Computed values

formula; system; method; remark; segregation energy from the film's middle (negative if favorable) [eV per Si]
slab model of the tetragonal ZrO2 (101) surface (P42/nmc, free-standing, 6 cation layers); indexed on a 3.6 × 3.6 × 5.2 Å cell, 1×2 cell, bare, doped with 1 Si for Zr per 91 Å² cell, dopants in the outermost cation layer; LDA on r²SCAN+rVV10 geometries; the same calculation in r2SCAN+rVV10 missed its lab check; -0.104
a free-standing (111) film of 6 cation layers cut from polar orthorhombic (Pca21) HfO2; polar axis c, 1×2 cell, with 2 × (OH⁻ added on the positive face and H⁺ added on the negative face), doped with 1 Si for Hf per 90 Å² cell, dopants in the outermost cation layer at the polarization's negative face; one-shot HSE06 on r²SCAN+rVV10 orbitals and geometries; the same calculation in r2SCAN+rVV10 missed its lab check; -1.451